r²SCAN+rVV10 run on initially bare 4H-SiC(112̄0) after adsorption of 14.9 Cl per nm², 1.07 nm² cell (remark: a rebuilt layer, which a real surface needn't reach; this method missed its lab check on level shifts) finished: E_HOMO of the slab's top half (vs. vacuum level) = -6.26 eV, LUMO energy of the top half of the slab with respect to the vacuum level = -4.14 eV